Compound	Case	Method	Remark	Result
MoO2Cl2 on pristine rutile-type TiO2(110)	coverage 0.87 per nm², intact	r2SCAN+rVV10	at best metastable, as a reacted form is lower in r2SCAN+rVV10	sum of the net atomic Bader charges over the adsorbate -0.05 e; E_vac(after adsorption) − E_vac(before adsorption) 0.50 eV
atomic N adsorbed on a free sheet of graphene	coverage 0.77 per nm²	r2SCAN+rVV10	-	sum of the net atomic Bader charges over the adsorbate -0.56 e; Φ(with adsorbate) − Φ(without adsorbate) 0.40 eV; adsorbate spin magnetic moment from Hirshfeld partitioning (absolute value) 0.75 μB
WCl6 on clean CoSi2(111) with a Si-Co-Si trilayer termination	coverage 0.91 per nm², intact	r2SCAN+rVV10	at best metastable, as a reacted form is lower in r2SCAN+rVV10	sum of the net atomic Bader charges over the adsorbate -1.48 e; Φ(with adsorbate) − Φ(without adsorbate) 0.47 eV; adsorbate spin magnetic moment from Hirshfeld partitioning (absolute value) 1.88 μB
SiH3SiH2 adsorbed on the (111) face of NiSi terminated by both nickel and silicon and already bearing 2.6 silicon adatoms per square nanometer	1.16 nm² cell	rev-vdW-DF2	-	Bader net charge Q_ads 0.11 e; change in surface work function after adsorption -0.14 eV; highest harmonic vibrational frequency of the adsorbate 2157 cm^-1
InMe2Cl adsorbed on α-cristobalite SiO2(101) with 4.9 single silanols per nm²	coverage 0.61 per nm², intact	r2SCAN+rVV10	-	sum of the net atomic Bader charges over the adsorbate 0.03 e; E_vac(after adsorption) − E_vac(before adsorption) -0.03 eV
adsorbed Cl atom on AlN(10-10) with every outermost Al capped by one OH and every outermost N by one H	coverage 1.08 per nm²	r2SCAN+rVV10	the surface is metastable, as it has a lower form	sum of the net atomic Bader charges over the adsorbate -0.28 e; E_vac(after adsorption) − E_vac(before adsorption) 0.45 eV; adsorbate spin magnetic moment from Hirshfeld partitioning (absolute value) 0.64 μB
AsH3 on the bare platinum (111) surface	coverage 0.94 per nm², intact	r2SCAN+rVV10	at best metastable, as a reacted form is lower in r2SCAN+rVV10	sum of the net atomic Bader charges over the adsorbate 0.47 e; Φ(with adsorbate) − Φ(without adsorbate) -1.01 eV
adsorbed CHCHC(C)O on Ru(10-15)	-	rev-vdW-DF2	-	Bader net charge Q_ads -1.31 e; work-function difference between the surface with and without the adsorbate, one adsorbate per 1.35 nm² -0.09 eV; highest harmonic vibrational frequency of the adsorbate 3062 cm^-1
trifluoroacetylacetone (enol) adsorbed on Si(100)-(2×1), with one H on each dimer atom	coverage 0.85 per nm², intact	r2SCAN+rVV10	at best metastable, as a reacted form is lower in r2SCAN+rVV10	sum of the net atomic Bader charges over the adsorbate -0.04 e; E_vac(after adsorption) − E_vac(before adsorption) -0.23 eV
HCO adsorbate on γ-phase TiAl(110) with Al termination	-	rev-vdW-DF2	some starts fell apart, so it may be short-lived	Bader net charge Q_ads -1.97 e; work-function difference between the surface with and without the adsorbate, one adsorbate per 1.37 nm² -0.14 eV; highest harmonic vibrational frequency of the adsorbate 2987 cm^-1
ZnEt2 adsorbed on bare monoclinic ZrO2(-111)	coverage 0.75 per nm², intact	r2SCAN+rVV10	-	sum of the net atomic Bader charges over the adsorbate 0.00 e; E_vac(after adsorption) − E_vac(before adsorption) -0.22 eV
cyclic adsorbate cyclo[C(CHCH)CHCHCHCHCH] on a Mo(110) slab	-	rev-vdW-DF2	-	Bader net charge Q_ads -1.74 e; work-function difference between the surface with and without the adsorbate, one adsorbate per 1.12 nm² -0.78 eV; highest harmonic vibrational frequency of the adsorbate 3087 cm^-1
Si(CH3)3 on Al-terminated θ-CuAl2(001)	-	rev-vdW-DF2	-	Bader net charge Q_ads -0.51 e; work-function difference between the surface with and without the adsorbate, one adsorbate per 1.46 nm² -0.01 eV; highest harmonic vibrational frequency of the adsorbate 3000 cm^-1
SiH2I2/O-terminated TiN(111), the O filling every site of the would-be next N layer	coverage 1.08 per nm², intact	r2SCAN+rVV10	an idealized termination	sum of the net atomic Bader charges over the adsorbate 0.05 e; Φ(with adsorbate) − Φ(without adsorbate) -0.09 eV
EtOH adsorbed on hydroxylated monoclinic HfO2(001), with 7.6 bridging OH per nm²	coverage 0.95 per nm², intact	r2SCAN+rVV10	-	sum of the net atomic Bader charges over the adsorbate 0.02 e; E_vac(after adsorption) − E_vac(before adsorption) -0.63 eV
atomic Ru adsorbed on Al-terminated RuAl(100) precovered with 14.0 O per nm²	1.07 nm² cell	rev-vdW-DF2	the surface itself rearranges; an adsorbed atom has sunk below the surface; an adsorbed state may be short-lived; the layer has a lower arrangement that the search missed; may include a further rebuilding of the surface	Bader net charge Q_ads 0.01 e; change in surface work function after adsorption 0.13 eV; highest harmonic vibrational frequency of the adsorbate 205 cm^-1
CNH2 adsorbed on the Si-terminated (10-11) surface of hexagonal MoSi2	-	rev-vdW-DF2	-	Bader net charge Q_ads -0.70 e; work-function difference between the surface with and without the adsorbate, one adsorbate per 1.07 nm² -0.83 eV; highest harmonic vibrational frequency of the adsorbate 3455 cm^-1
atomic O adsorbed on bare bixbyite Y2O3(111)	coverage 0.52 per nm²	r2SCAN+rVV10	-	sum of the net atomic Bader charges over the adsorbate -0.74 e; E_vac(after adsorption) − E_vac(before adsorption) 0.07 eV; adsorbate spin magnetic moment from Hirshfeld partitioning (absolute value) 0.00 μB
HCOOH adsorbed on bare MgO(100)	coverage 0.71 per nm², intact	r2SCAN+rVV10	at best metastable, as a reacted form is lower in r2SCAN+rVV10	sum of the net atomic Bader charges over the adsorbate -0.39 e; E_vac(after adsorption) − E_vac(before adsorption) 0.42 eV
CH3CHCH(ads) on TiSi2(021) (C49 structure, Si termination, a < c < b)	-	rev-vdW-DF2	-	Bader net charge Q_ads -0.80 e; work-function difference between the surface with and without the adsorbate, one adsorbate per 1.36 nm² -0.43 eV; highest harmonic vibrational frequency of the adsorbate 3034 cm^-1
Al(N(CH3)2)3Br adsorbed on Al-terminated Al3Ta(110)	-	rev-vdW-DF2	-	Bader net charge Q_ads -1.18 e; work-function difference between the surface with and without the adsorbate, one adsorbate per 1.86 nm² -0.13 eV; highest harmonic vibrational frequency of the adsorbate 3068 cm^-1
HfCl4/WC(0001) (W-terminated, clean)	coverage 1.14 per nm², intact	r2SCAN+rVV10	partly dissociated, with a bond stretched by over 18%; at best metastable, as a reacted form is lower in r2SCAN+rVV10	sum of the net atomic Bader charges over the adsorbate -0.70 e; Φ(with adsorbate) − Φ(without adsorbate) -0.40 eV
GaF3 adsorbed on bare Cu(111)	coverage 1.14 per nm², intact	r2SCAN+rVV10	-	sum of the net atomic Bader charges over the adsorbate -0.62 e; Φ(with adsorbate) − Φ(without adsorbate) 1.30 eV
SiIN(CH3)2 adsorbed on Si-terminated HfSi(210) (axes b < c < a)	-	rev-vdW-DF2	some starts fell apart, so it may be short-lived	Bader net charge Q_ads -0.62 e; work-function difference between the surface with and without the adsorbate, one adsorbate per 1.07 nm² -0.41 eV; highest harmonic vibrational frequency of the adsorbate 3012 cm^-1